Simulation summary

According to SevenNet-l3i5 (machine-learned potential), MnPtNi6 (P4/mmm) (remark: without LO-TO splitting) has a maximum zone-center phonon frequency (no LO-TO splitting) of 270 cm-1.